{"compound": "gas-phase protolytic ligand exchange between Al(CH₃)₂Cl and (CH₃)₃CNH₂ forming Al((CH₃)₃CNH)(CH₃)Cl and CH₄", "method": "transition-state theory with Eckart tunneling on PBE0-D3(BJ)//ωB97X-D3(BJ)", "remark": "the same calculation in ωB97M-V missed its lab check on rates", "log₁₀[k∞(100 °C)/(cm³ molec⁻¹ s⁻¹)]": -16.1, "log₁₀[k∞(200 °C)/(cm³ molec⁻¹ s⁻¹)]": -16.0, "log₁₀[k∞(300 °C)/(cm³ molec⁻¹ s⁻¹)]": -15.9, "log₁₀[k∞(400 °C)/(cm³ molec⁻¹ s⁻¹)]": -15.8}
{"compound": "a free-standing (110) film of 6 cation layers cut from rutile (P42/mnm) SnO2", "system": "2×1 cell, bare, doped with 1 Ti for Sn per 43 Å² cell, dopants in the outermost cation layer", "method": "r2SCAN+rVV10", "remark": "not checked against measurements; the k-mesh can miss a band edge", "IE (dopant-side face) [eV]": 7.18, "ionization energy (IE) on the side opposite the dopants [eV]": 7.77, "depth of the conduction band minimum below the vacuum level of the face near the dopants [eV]": 5.87, "electron affinity of the far surface [eV]": 6.46, "theoretical E_gap (counting any surface states) [eV]": 1.3}
{"compound": "hydroxylated α-Al2O3(0001), with 15.3 bridging OH per nm²", "system": "band of the O-H stretch of hydrogen-bonded OH bonded to two Al (one mode per cell) at the reacting site after the step O-H* + SiH3(NSi2H6) → O-SiH3* + disilazane, 1.4 nm² cell", "method": "r2SCAN+rVV10", "remark": "such values missed their lab check in r2SCAN+rVV10; the product may have lower forms; rough for a hydrogen-bonded group", "anharmonic wavenumber estimated from a Morse potential [cm⁻¹]": 3573}
{"compound": "an extra F atom in amorphous Ir45Ta55", "system": "in one cell, at the highest saddle of the easiest endless path, with nearby atoms Ta 2.06, Ta 2.07, Ta 2.10, Ta 2.43 Å away, without zero-point energy", "method": "DFT-r2SCAN", "remark": "not checked against measurements; the search's rougher settings may have chosen the wrong site or path; an unconverged hop may be higher; for H in metallic glasses such barriers are mostly above the measured ones; a learned potential made the glass", "permeability activation energy EΦ per atom referenced to F₂(g) [eV]": -0.80}
{"compound": "Ru", "space_group": "No. 194", "system": "brittle cleavage along a (0001) sheet of Pb solutes occupying Ru lattice sites, Pb at the cleaved surface after relaxation, Pb areal density 3.95 nm⁻², i.e. 1 per 4 in-plane primitive cells, uncharged cell, interlayer spacing 2.13 Å at the cut", "method": "DFT-r2SCAN", "remark": "r2SCAN probably overstates the clean faces' magnetism", "vacuum work function (of the face with Pb) [eV]": 4.2}
{"compound": "amorphous In-Ga-O with In:Ga = 2:1", "system": "O atom (bonded to 3 In; to 4 In without the defect; 2.52 Å from the defect) at interstitial H (charge -1; as H on metal; nearest metals Ga at 1.6 Å, In at 2.5 Å, In at 2.8 Å, In at 3.0 Å and Ga at 3.2 Å)", "method": "DFT-r2SCAN", "remark": "such values missed their lab check; a learned potential made the glass; usually not the lowest form at this charge", "¹⁷O QCC (C_Q) [MHz]": 2.76, "EFG asymmetry parameter η": 0.63}
{"compound": "La₂Si₂O₇ in the amorphous state", "system": "reaction La-O + HBr → La-Br + H-O of one molecule with one La-O bond, for cleavage of one typical La–O bond of length 2.52 Å, La center bound to 8 O, departing O bound to 1 Si and 3 La, angles at O of 96°, 113° and 125° to the bond", "method": "r2SCAN+rVV10", "remark": "a learned potential made the glass; other bonds change too; the molecule falls apart with no barrier; the attacked bond doesn't fully break", "change in zero-point energy on reaction (from the free molecule and the empty glass) [eV]": 0.18}
{"compound": "Sc-doped layered hexagonal Zn₀.₆₇Mg₀.₃₃O with charge-compensating cation vacancies (Sc on 12.5%, vacancies on 6.25% of cation sites), layers held flat", "system": "zero external stress, random alloy modelled by one Zn₂₃Mg₁₆Sc₆O₄₈ SQS", "method": "DFT (LDA)", "remark": "not checked against measurements", "a lattice parameter [Å]": 3.452, "c-axis lattice constant [Å]": 4.290}
{"compound": "reaction Hf(N(CH3)2)3Cp(g) + SiHCl3(g) → HfSi(s) + 7/2 C2H4(g) + 3 HCN(g) + CH4(g) + 3 HCl(g)", "method": "rev-vdW-DF2", "remark": "this method missed its lab check, putting depositions too far uphill", "electronic energy of reaction [eV]": 9.37, "Gibbs free energy change at 200 °C for gaseous reactants and products each at 1 bar [eV]": 2.53, "Gibbs free energy change at 300 °C for gaseous reactants and products each at 1 bar [eV]": 1.26, "Gibbs free energy change at 400 °C for gaseous reactants and products each at 1 bar [eV]": 0.00}
{"compound": "rearranged form of bare monoclinic ZrO2(001), after adsorbing 11.2 HF per nm²", "system": "removal of one surface atom as H2O(g), 1.07 nm² cell", "method": "r2SCAN+rVV10", "remark": "not checked against measurements; a rebuilt layer, which a real surface needn't reach; an upper bound", "lowest removal energy found among the sites, with any ligands supplied by the surface [eV]": 1.03}
{"compound": "gaseous SbOCl", "system": "name: chlorooxoantimony", "method": "G0W0@ωB97X-D3(BJ)//ωB97X-D3(BJ)", "remark": "not checked against measurements", "binding energy of occupied level 2 counted down from the HOMO, degenerate levels counted once [eV]": 11.2, "binding energy of occupied level 3 counted down from the HOMO, degenerate levels counted once [eV]": 11.3, "binding energy of occupied level 4 counted down from the HOMO, degenerate levels counted once [eV]": 12.5, "binding energy of occupied level 5 counted down from the HOMO, degenerate levels counted once [eV]": 12.6, "binding energy of occupied level 6 counted down from the HOMO, degenerate levels counted once [eV]": 13.4, "binding energy of occupied level 7 counted down from the HOMO, degenerate levels counted once [eV]": 17.5}
{"compound": "NiSi₂", "system": "[112̄]-oriented open step edge on the (111) face, structure: fluorite (C1), reconstruction: none, terrace termination: full Si-Ni-Si layer, step height: one layer, vicinal surface: (375), terrace width: 9.5 Å, edge termination: third lowest in PBEsol energy at mid-range μ, least coordinated atom: Ni (CN 4), Si deficiency relative to bulk and terraces: 1 per period", "method": "r2SCAN+rVV10 on rescaled PBEsol geometries", "remark": "this method missed its lab check", "step formation energy per period at chemical potentials midway between the elemental limits [meV]": 1336, "step energy per unit length at chemical potentials midway between the pure-element limits [meV/Å]": 203.0, "nickel-rich step-edge formation energy per repeat (μ_Ni at its pure-element value) [meV]": 1065, "silicon-rich step-edge formation energy per repeat (μ_Si at its pure-element value) [meV]": 1608}
{"compound": "a free-standing (112) film of 8 cation layers cut from tetragonal (P42/nmc) HfO2", "system": "indexed on a 3.6 × 3.6 × 5.2 Å cell, with 3 HCl taken up on each face per 36 Å² cell", "method": "r2SCAN+rVV10", "remark": "not checked against measurements; it may have no barrier to the lower form; sensitive to the arrangement of H; only metastable", "mean bond length of Cl bound to 1 cation (at the face with the higher vacuum level) [Å]": 2.60, "mean Bader charge of Cl bound to 1 cation (at the face with the higher vacuum level) [e]": -0.67, "average M–Cl_3c bond length at the higher-vacuum-level surface [Å]": 2.70, "mean atoms-in-molecules (AIM) charge per Cl atom bonded to 3 cations at the face whose vacuum level lies higher [e]": -0.68, "average M–O_3c bond length at the higher-vacuum-level surface [Å]": 2.06, "mean atoms-in-molecules (AIM) charge per O atom bonded to 3 cations at the face whose vacuum level lies higher [e]": -1.28}
{"compound": "sinoite (Si₂N₂O)", "system": "point defect Co_{Si}, charge -1, spin 2, about C1 symmetry, nucleus: Si with 1 O at 1.63 Å and 3 N at 1.68 to 1.74 Å, 3.06 Å from the atom with the most spin", "method": "DD-PBE0 on HSE06 geometries", "Voronoi spin population of the atom [electrons]": 0.012}
{"compound": "monoclinic (P21/c) ZrO2 with La on 9.38% of the cation sites and V on 9.38% of the cation sites", "system": "stress-free, one quasi-random Zr26La3V3O64 cell", "method": "DFT-HSE06", "average clamped static dielectric constant": 23.9, "smallest principal component of the clamped static dielectric tensor": 19.0, "intermediate principal clamped static permittivity ε^S": 25.0, "maximum principal static dielectric constant, strain-clamped": 27.8}
{"compound": "Rh(CH₂CHCH₂)(CO)(a) → Rh(CH₂CHCH₂)(a) + CO(a) on the rhodium (100) surface", "method": "r2SCAN+rVV10//rev-vdW-DF2", "remark": "this method puts whole depositions too far uphill", "ΔE of reaction with adsorbates at infinite separation [eV]": 0.02}